First-principles data

rev-vdW-DF2 gives Ca3SeC3 (space group P-6m2) (-0.75% uniaxial strain along [0001]) an E_strained − E_unstrained of 0.411 meV atom⁻¹ and a uniaxial stress (tension positive) of -0.968 GPa.
GGA-PBEsol predicts that Sr2AsI (space group R-3m) (-1.5% uniaxial strain along [1-100]) has an E_strained − E_unstrained of 1.169 meV atom⁻¹ and a uniaxial stress (tension positive) of -0.715 GPa.
r2SCAN+SOC predicts that ordered GeS0.2Se0.2Te0.6 (space group Cm) (biaxially strained by +2% in the (001) plane) has an E_strained − E_unstrained of 3.211 meV atom⁻¹ and an average in-plane stress (tensile positive) of 0.956 GPa.
r²SCAN predicts that Bi2GeO5 (space group Cmc21) (biaxially strained by +3% in the (001) plane) has an E_strained − E_unstrained of 13.70 meV atom⁻¹ and an average in-plane stress (tensile positive) of 4.636 GPa.
r2SCAN+D3(BJ) gives chalcopyrite silver aluminum ditelluride (biaxially strained by +0.8% in the (110) plane) an E_strained − E_unstrained of 0.937 meV atom⁻¹ and an average in-plane stress (tensile positive) of 0.623 GPa.
GGA-PBEsol gives SrGa4O7 (space group C2/c) (+1.6% uniaxial strain along [001]) an E_strained − E_unstrained of 1.542 meV atom⁻¹ and a uniaxial stress (tension positive) of 2.192 GPa.
HISS predicts that hcp aluminium (space group P63/mmc) (+1.6% axial strain in the [0001] direction) (remark: doubtful) has an E_strained − E_unstrained of 2.106 meV atom⁻¹.
SCAN+rVV10 gives RuGa2 (space group Fddd) (+2.25% biaxial strain in the (001) plane, other dimensions held) an E_strained − E_unstrained of 17.63 meV atom⁻¹ and an average in-plane stress (tensile positive) of 7.950 GPa.
r2SCAN+rVV10+SOC gives AgPbSeF (space group P4/nmm) (biaxially strained by -0.5% in the (001) plane) an E_strained − E_unstrained of 0.277 meV atom⁻¹ and an average in-plane stress (tensile positive) of -0.447 GPa.
PET-MAD-S 1.6+D3(BJ) (machine-learned potential) predicts that Sc2CF2 (space group R-3m) (biaxially strained by +1.5% in the (0001) plane) has an E_strained − E_unstrained of 5.083 meV atom⁻¹ and an average in-plane stress (tensile positive) of 4.118 GPa.
MACE-MPA-0 (machine-learned potential) predicts that NiAu3 intermetallic (space group P4/mmm) (biaxially strained by -4.5% in the (001) plane) has an E_strained − E_unstrained of 18.98 meV atom⁻¹ and an average in-plane stress (tensile positive) of -5.159 GPa.
SevenNet-0 (machine-learned potential) predicts that NbCrN (space group P4/nmm) (+3% shear strain between [100] and [001]) has an E_strained − E_unstrained of 1.452 meV atom⁻¹ and a shear stress τ of 1.413 GPa.
rVV10 gives Sc3BiSeTe5 (space group Cm) (biaxially strained by +1% in the (100) plane) an E_strained − E_unstrained of 1.500 meV atom⁻¹ and an average in-plane stress (tensile positive) of 0.756 GPa.
PET-OMat-S (machine-learned potential) predicts that MgTe (space group F-43m) (+2.4% uniaxial strain along [001], other dimensions held) has an E_strained − E_unstrained of 2.350 meV atom⁻¹ and a uniaxial stress (tension positive) of 0.964 GPa.
SevenNet-l3i5+D3(BJ) (machine-learned potential) predicts that Sr2ScO3Cl (space group P4/nmm) (+3% uniaxial strain along [110]) has an E_strained − E_unstrained of 6.741 meV atom⁻¹ and a uniaxial stress (tension positive) of 4.267 GPa.
GGA-PBEsol gives strontium aluminum niobate (space group Fm-3m) ((110) biaxial strain, ε_∥ = +1%, ε_⊥ = 0) an E_strained − E_unstrained of 3.101 meV atom⁻¹ and an average in-plane stress (tensile positive) of 4.144 GPa.
GGA-PBEsol gives Li2CdSnBr6 (space group R3) (-1.5% biaxial strain in the (10-10) plane) an E_strained − E_unstrained of 1.423 meV atom⁻¹ and an average in-plane stress (tensile positive) of -0.570 GPa.
r²SCAN predicts that BaSi6N8O (space group Imm2) (biaxially strained by -2.4% in the (001) plane) has an E_strained − E_unstrained of 19.82 meV atom⁻¹ and an average in-plane stress (tensile positive) of -11.39 GPa.
PET-OMAD-S (machine-learned potential) gives the yttrium aluminum nitride Y3AlN (space group Pm-3m) (biaxially strained by -1.6% in the (111) plane) an E_strained − E_unstrained of 7.133 meV atom⁻¹ and an average in-plane stress (tensile positive) of -3.428 GPa.
SCAN predicts that GaAl5PAs5 (space group P3m1) (+1.2% biaxial strain in the (0001) plane) has an E_strained − E_unstrained of 3.622 meV atom⁻¹ and an average in-plane stress (tensile positive) of 2.100 GPa.
PET-OMAD-S (machine-learned potential) predicts that ordered In0.5Ga0.5N (space group P3m1) (-3% axial strain in the [0001] direction) has an E_strained − E_unstrained of 9.492 meV atom⁻¹ and a uniaxial stress (tension positive) of -7.282 GPa.
optPBE-vdW gives Ge2SiC (space group Pmm2) (biaxially strained by +3% in the (001) plane) (remark: doubtful: the k-mesh, or the interpolation on it, may be too coarse) an E_strained − E_unstrained of 15.94 meV atom⁻¹ and an average in-plane stress (tensile positive) of 4.992 GPa.
r²SCAN gives the lead tin sulfide Pb3SnS4 (space group C2/m) (biaxially strained by -1.5% in the (001) plane) an E_strained − E_unstrained of 4.191 meV atom⁻¹ and an average in-plane stress (tensile positive) of -1.720 GPa.
GGA-PBEsol gives zircon-type lanthanum orthovanadate (+1% axial strain in the [001] direction) an E_strained − E_unstrained of 1.051 meV atom⁻¹ and a uniaxial stress (tension positive) of 2.351 GPa.